Simulation summary

| formula | space group | system | theory | remark | result |
|---|---|---|---|---|---|
| Ta3NbMo2 | P4/mmm | neutral Nb_Ta center (8-fold site), 24 atoms per supercell, pure elements as reference | r2SCAN meta-GGA | - | energy of formation 0.12 eV |
| NbMoS3Se | P1 | Cl_Se center, 1 out of 6 | r2SCAN+D3(BJ) | - | density of states N(E) averaged over approximately EF ± 0.4 eV 0.451 states/eV per atom |
| ScTi2Sb | Cmcm | - | PET-MAD-S 1.6 (machine-learned potential) | without LO-TO splitting | ω_max(Γ) 249 cm^-1 |
| Ta3V2C5 | I4/mmm | (110) slab, 8.7 Å thick layer | r2SCAN meta-GGA | - | surface energy σ 1.50 J/m2 |